Q: What does r2SCAN+rVV10 give for Na2PdCl5 (sodium palladium chloride) (No. 63)?
A: The reflectance (450 nm) is 17 %, the reflectance (550 nm) is 28 %, the reflectance (633 nm) is 34 % and the reflectance (650 nm) is 35 %.